First-principles data

compound  case  method  new germanium–iodine bond length in the product [Å]
Si(111), with one H on each top Si atom  etch step I(g) → I (on the site's own Ge), with the surface's Ge-I parted (the first reaction of I• near the Ge-Si back bond of (*Si)GeI3), 1.15 nm² cell  r2SCAN+rVV10  2.54